Y$_{3}$MgO [Pm$\bar{3}$m] by DFT-r2SCAN → B$_{0}$ 74 GPa
Mg2Rh [I4/mmm] by DFT-r2SCAN → B$_{0}$ 72 GPa
CeH2CP2O6 [C2/m] by r2SCAN+U → B$_{0}$ 47 GPa
La$_{2}$W$_{3}$Si$_{4}$ [P2$_{1}$/c] by DFT-r2SCAN → B$_{0}$ 147 GPa
ScHfMn4 [F-43m] by DFT-r2SCAN → B$_{0}$ 83 GPa
BaCoTeO$_{6}$ [C2] by r2SCAN+U → B$_{0}$ 104 GPa
ZrPt [Pm$\bar{3}$m] by DFT-r2SCAN → B$_{0}$ 178 GPa
ZnSiAs$_{2}$ [R3m] by DFT-r2SCAN → B$_{0}$ 70 GPa
Hf4C3 [R-3m] by DFT-r2SCAN → B$_{0}$ 183 GPa
Y3BiSb2 [P-3m1] by r2SCAN+rVV10 → B$_{0}$ 64 GPa
Pd$_{7}$ZnP$_{2}$Te$_{2}$ [I4/mmm] by DFT-r2SCAN → B$_{0}$ 121 GPa
MgPd$_{6}$Pt [Fm$\bar{3}$m] by DFT-r2SCAN → B$_{0}$ 179 GPa